Computed values

| Formula | Symmetry | System | Method | Remark | Result |
|---|---|---|---|---|---|
| kesterite copper zinc tin sulphide | - | - | PBE0-1/3 | - | theoretical widest gap near the Fermi level 2.614 eV; theoretical gap between filled and empty levels 2.614 eV |
| Ga2AlBAs4 | Cm | - | HSE06 hybrid DFT | - | volume 20.4 Å³/atom |
| Tl$_2$MnSiSe$_4$ | I-42m | - | DFT-LDA | not the ground state | theoretical gap between filled and empty levels 0.034 eV |
| ordered AlAs$_{0.4}$Sb$_{0.6}$ | R3m | (11-20) surface plane, 8.4 Å film | SOGGA | - | theoretical smallest direct gap 1.106 eV |
| Bi3Sb3S2Te7 | P1 | sheet, 2 layers | DFT-LDA | doubtful | ionization energy 5.03 eV |
| LuScS$_2$Br$_2$ | Pmm2 | freestanding sheet, 2 layers | HISS | - | theoretical band gap 3.78 eV |
| hafnium germanate | P4/nbm | - | DFT (PBEsol) | doubtful | mean electron mass 0.66 m_e |
| Ba$_3$CuIn | C2/m | (1 1 0) surface plane, 8.4 Å film | HSEsol | - | density of states within about 0.2 eV of the Fermi level 0.816 states/eV per atom |
| Ag$_2$HgGeSe$_2$Te$_2$ | C2 | - | GW (G0W0@HSE06) | - | theoretical widest gap near the Fermi level 0.433 eV; theoretical gap between filled and empty levels 0.433 eV |
| Zr$_3$Hf$_3$GeSi$_2$ | P-62m | - | HSE06 hybrid DFT | doubtful: it includes the strain energy of another functional's geometry | energy of formation -0.79 eV/atom |
| TiAu$_3$Zn$_2$ | P4/mmm | - | PET-OMat-S (machine-learned potential) | - | lowest optical phonon at the zone centre (negative if imaginary) 48.28 cm⁻¹ |
| Co$_5$Pd | P-3m1 | - | DFT (PBEsol) | - | elastic constant C13 130.7 GPa; elastic constant C33 423.9 GPa; elastic constant C44 90.77 GPa; largest spin moment on one atom 1.777 μB; Poisson's ratio (Hill average) 0.299; longitudinal speed of sound in a polycrystal 6.152 km/s |
| SrCaInN | Cmcm | - | HSE06 hybrid DFT | doubtful: it includes the strain energy of another functional's geometry | energy of formation -0.61 eV/atom |
| Na$_2$TaVSe$_4$ | P-6m2 | (11-20) surface plane, 8.6 Å film | r2SCAN meta-GGA | - | mean distance to the nearest neighbour 2.595 Å; distance between the film's outermost nuclei 7.865 Å; shortest distance between two atoms 2.410 Å |
| Hf$_3$SnO$_8$ | P2 | - | HSE06 hybrid DFT | - | mean distance from Sn to its 6 nearest neighbours 2.071 Å; mean distance from Hf to its 6 nearest neighbours 2.083 Å |
| BaSrSn$_2$Se$_4$ | P2/m | bismuth substituting for selenium (next to 1 Ba, 3 Sn and 2 Sr), 1 in 16 | r²SCAN-L | doubtful: it includes the strain energy of another functional's geometry | substitution energy 2.48 eV |
| ScAu$_5$ | P-62m | - | HISS | - | density of states within about 0.2 eV of the Fermi level 0.388 states/eV per atom |
| Ba$_2$Pd$_4$Zn$_3$Ga | P-4m2 | neutral zinc-on-palladium antisite (site 3 of 3), 30-atom cell | HSEsol | - | density of states within about 0.4 eV of the Fermi level 0.393 states/eV per atom |
| Pd$_3$Au$_4$AgSn$_8$ | P-3m1 | gallium substituting for tin (site 4 of 4), 1 in 24 | DFT (PBEsol) | - | density of states within about 0.4 eV of the Fermi level 0.375 states/eV per atom |
| TaVRuAl | F-43m | neutral Ta vacancy, 32-atom cell, from the pure elements | MS0 | doubtful: it includes the strain energy of another functional's geometry | defect formation energy 3.73 eV |
| Nb$_3$N | Pnma | (1 0 0) surface plane, 5.5 Å film | DFT (PBEsol) | - | density of states within about 0.2 eV of the Fermi level 0.628 states/eV per atom |
| CrRh$_3$ | Pm-3m | - | GAM | - | density of states within about 0.4 eV of the Fermi level 1.099 states/eV per atom; spin polarisation near the Fermi level 27.04 %; largest spin moment on one atom 2.426 μB |
| Pd$_4$Pt$_2$CoAl$_2$ | Cm | - | DFT (PBEsol) | - | energy of formation -0.54 eV/atom |
| Mg$_6$Pt$_5$Ag | - | slab cut parallel to the (001) plane, about 14 Å thick ({101} on the underlying tetragonal axes), with Cd for the outermost Mg | HSE06 hybrid DFT | - | density of states within about 0.2 eV of the Fermi level 0.243 states/eV per atom |
| TaAs | I41md | Cu substituting for Ta, 1 in 18 | optPBE-vdW | - | theoretical gap between filled and empty levels 0.000 eV |
| Sc$_3$Ru$_2$Al | P4/mmm | (1 0 1) surface plane, 12.3 Å film | HSE06 hybrid DFT | doubtful: it includes the strain energy of another functional's geometry | surface energy 2.09 J/m2 |
| tellurium(IV) oxide | C2/c | iron substituting for tellurium, 1 in 8 | rVV10 | - | net spin moment of the cell 4 μB; largest spin moment on one atom 2.916 μB |
| beta-HCoO$_2$ | - | neutral cobalt vacancy, 64-atom cell, from the pure elements | r2SCAN meta-GGA | doubtful: the cell's symmetry or starting geometry may have kept it from a lower structure | defect formation energy 4.88 eV |
| Y$_3$Ag$_2$In | P4/mmm | (1 0 1) surface plane, 3.4 Å film | DFT-LDA | doubtful: it includes the strain energy of another functional's geometry | surface energy 1.42 J/m2 |
| RbAgHgSe2 | I-4m2 | - | r²SCAN+rVV10 | - | volume 27.0 Å³/atom |
| Ca3LaTi4O12 | Pm | F substituting for O (site 4 of 8), 1 in 24 | r²SCAN+D3(BJ)-ATM | - | substitution energy 0.40 eV |
| RhNi$_3$ | Pm-3m | (1 1 1) surface plane, 8.2 Å film | HSE06 hybrid DFT | - | theoretical band gap 0.00 eV |